Calculated properties

Crystal & Case & Theory & Valence band maximum below the vacuum level [eV] \\
\hline
cubic dimagnesium stannide & (111) face, d$_{slab}$ = 11.8 Å & GGA-PBE & 3.40 \\